DFT results

| compound | system | method | remark | result |
|---|---|---|---|---|
| ligand-exchange pathway from Ta(CH3)3Cl2 + BH3 to TaH(CH3)3Cl + BH2Cl in the gas phase | - | ωB97X-D3(BJ) | - | molar reaction entropy ΔrS at T = 298 K and p = 1 bar 21.2 J/(mol K); reaction zero-point energy change ΔE_ZPE 2.4 kJ/mol |
| wurtzite-type GaN with lanthanum substituted on 8.33% of the cation sites | (0001) film, 0% biaxial strain, one Ga44La4N48 SQS, lowest-barrier unconstrained switching path found, 48 f.u. | HSE06 on r2SCAN+rVV10 geometries | - | computed bandgap energy (at the transition state) 2.7 eV |
| loss of a C atom from COH* to the Co(0001) surface, leaving OH* + C* | - | harmonic transition-state theory on RPBE//rev-vdW-DF2 | - | log10 of the forward rate constant in s⁻¹ at 200 °C -5.2; log10 of the forward rate constant in s⁻¹ at 300 °C -2.1; log10 of the forward rate constant in s⁻¹ at 400 °C 0.0; log10 of the backward rate constant in site⁻¹ s⁻¹ at 300 °C and unit coverages 1.3 |
| aqueous conversion of [RuF2(OH)3(H2O)]²⁻ (octahedral, doublet) to [RuF2(OH)3]²⁻ (square pyramidal, quartet) | reaction balanced with liquid water | PBE0-D3(BJ)/SMD//B3LYP-D4 with no outer waters | not checked against measurements | ΔG°(25 °C) 23.4 kJ/mol |
| amorphous HfO2 with 6.7 OH groups/nm² | O atom (bonded to C, and to Hf of the surface) of intact adsorbed acetic acid, at a coverage of 0.84/nm² | r2SCAN ΔSCF on r2SCAN+rVV10 geometries | not checked against measurements; one small patch, and a learned potential made the glass | O 1s XPS chemical shift referenced to the O atom bonded to C in the free AcOH molecule -0.86 eV; O 1s initial-state shift vs. C-bound O in AcOH(g) 0.78 eV; final-state contribution to the O 1s core-level shift relative to O bonded to C in gas-phase AcOH -1.64 eV |
| a-InGaZnO (In:Ga:Zn = 4:2:3) | Zn atom (neighbours O at 1.93, 1.97, 2.05 and 2.05 Å; nearest metal Ga at 3.16 Å; 2.48 Å from the defect) at interstitial H (charge +1; as a hydroxyl; nearest metals Zn at 2.4 Å, Zn at 2.5 Å, Zn at 2.6 Å, In at 2.8 Å and In at 3.6 Å) | DFT (r2SCAN) | not checked against measurements; a learned potential made the glass; includes a lasting rearrangement of the glass; without the cell's charged background, about 0.2 eV higher per unit of positive charge; with the core hole its sign may differ | initial-state Zn 1s core-level shift (CLS) from the mean Zn binding energy in the defect-free film 0.05 eV; change in the atom's initial-state Zn 1s binding energy on introducing the defect 0.26 eV |
| PH2* dissociation to PH* + H* on the NiAl(110) surface exposing both Al and Ni | - | rev-vdW-DF2 | not checked against measurements | ΔEr (each adsorbed species calculated separately) -0.56 eV |
| H loss from SiH3CH3* to give SiH2CH3* and H* on the Si-terminated (210) facet of HfSi (axis convention b < c < a) | - | harmonic transition-state theory on r2SCAN+rVV10//rev-vdW-DF2 | the same calculation in rev-vdW-DF2 missed its lab check on barriers | log10 of the forward rate constant in s⁻¹ at 200 °C 11.4; log10 of the forward rate constant in s⁻¹ at 300 °C 11.7; log10 of the forward rate constant in s⁻¹ at 400 °C 11.9; log10 of the backward rate constant in site⁻¹ s⁻¹ at 300 °C and unit coverages 10.4; log10 of the reactive uptake coefficient per gas-surface collision at T = 300 °C 0.0 |
| c-In2O3 | nearest-neighbor Si(In)–Si(In) pair, net charge +2, at the In lattice position having 6 O atoms 2.13 to 2.23 Å away | DFT (r2SCAN) | - | atoms-in-molecules (AIM) charge of one indium atom 5.2 Å from the defect's center 1.95 e |
| a-InGaZnO (In:Ga:Zn = 1:3:2) | O atom (bonded to 2 Ga and 1 Zn; 3.31 Å from the defect) at an O vacancy holding one H (charge -1; as H on metal; the missing O was bonded to 1 In, 1 Ga and 2 Zn; nearest metals Ga at 1.5 Å, Zn at 1.9 Å, Zn at 2.6 Å, In at 2.7 Å and Ga at 3.6 Å) | LAK on r2SCAN geometries | such values missed their lab check; a learned potential made the glass; it may ionize in a larger cell; metals trap two of the electrons, and in HSE06 such forms are almost never as stable as charge +1 | ¹⁷O QCC (C_Q) 3.21 MHz |
| the aqueous cleavage of the Si-Si bond of SiH2(SiH3)-SiH3 (a cluster model of silicon) by H3PO4 | 3 further explicit waters, etchant at 1 mol/L, direct path with no adduct | r2SCAN-D4/SMD//B3LYP-D4 | this method missed its lab check | free energy of activation ΔG_act (25 °C, max. rise from reactants or any prior minimum) 130.1 kJ/mol; log10 of the reaction rate per bond in 1/s from the Eyring equation at 25 °C with 1 M etchant -10.0 |
| glassy InGaZnO4 | O atom (of a hydroxyl; neighbours Ga at 1.87 Å (which has 5 O), In at 2.10 Å (6 O); H at 0.995 Å; 1.0 Å from the defect) at interstitial H (charge +1; as a hydroxyl; nearest metals Ga at 2.3 Å, In at 2.6 Å, Ga at 2.6 Å, Zn at 2.7 Å and Ga at 2.9 Å) | DFT (r2SCAN) | not checked against measurements; a learned potential made the glass; without the cell's charged background, about 0.2 eV higher per unit of positive charge; with the core hole its sign may differ | initial-state O 1s core-level shift (CLS) from the mean O binding energy in the defect-free film 0.85 eV; change in the atom's initial-state O 1s binding energy on introducing the defect 1.43 eV |
| H loss from CH2N* to give HCN* and H* on the Si-terminated (210) facet of TiSi (axis convention b < c < a) | - | harmonic transition-state theory on RPBE//rev-vdW-DF2 | - | log10 of the forward rate constant in s⁻¹ at 200 °C -0.7; log10 of the forward rate constant in s⁻¹ at 300 °C 1.7; log10 of the forward rate constant in s⁻¹ at 400 °C 3.4; log10 of the backward rate constant in site⁻¹ s⁻¹ at 300 °C and unit coverages 6.6 |
| antipolar orthorhombic (Pbca) Hf0.5Zr0.5O2 | clamped to the polar phase's (001) plane at -3% biaxial strain, in its own lowest orientation, one quasi-random Hf16Zr16O64 cell | HSE06 on r2SCAN+rVV10 geometries | not checked against measurements | offset of the highest occupied level from that of the polar Pca2_1 film, aligned at the anions -0.24 eV; conduction-band offset relative to the polar Pca21 film (anion-aligned) -0.19 eV |
| gaseous Hf(NH2)(NMe2)3⁻ | doublet, anion of: amidotris(dimethylamido)hafnium | ωB97X-D3(BJ) | the ion is at best metastable | minimum Hirshfeld fragment spin population ρs among the NMe₂ ligands 0.04; max. Hirshfeld spin on one NMe2 ligand 0.14 |
| amorphous TiO2 with 4.1 OH per nm² | reaction O-H* + Hf(NMe2)4 → O-Hf(NMe2)3* + HNMe2 (Hf(NMe2)4 = tetrakis(dimethylamido)hafnium) at a full inhibitor layer of acetylacetone (enol) (bound by Hacac + OH* → C5H7O2* + H2O; 2.0 per nm²), less one molecule per cell,, 1.46 nm² cell | HSE06-D3(BJ)//r2SCAN+rVV10 | not checked against measurements; one patch of a glass that a learned potential made | apparent barrier (transition state vs. separated reactants) -1.33 eV; activation energy from the adsorbed state 0.53 eV; ΔE‡ shift of the TS level by the inhibitor (inhibited − uninhibited, best site on each) 1.00 eV; reaction energy from the separated reactants to the adsorbed products -2.57 eV; reaction energy between isolated reactants and isolated products -2.68 eV |